amorphous SiO$_{2}$ surface with an OH density of 4.1 nm⁻², reaction [C2H3O2]* + TiCl4 → Cl* + [C2H3O2]TiCl3 at a full inhibitor layer of acetic acid (bound by AcOH + OH* → C2H3O2* + H2O; 3.4 per nm²), 10 Pa gas pressure, 1.45 nm² cell by transition-state theory on rev-vdW-DF2//r²SCAN+rVV10 (remark: not checked against measurements; an unconfirmed saddle; one patch of a glass that a learned potential made; the separated products may be too high; the slab has a lower form; with estimated vibrations) → log10 of the net rate per site in s⁻¹ at 150 °C, ignoring competing reactions -8.7, log10 of the net rate per site in s⁻¹ at 250 °C, ignoring competing reactions -7.2, log10 of the net rate per site in s⁻¹ at 350 °C, ignoring competing reactions -6.1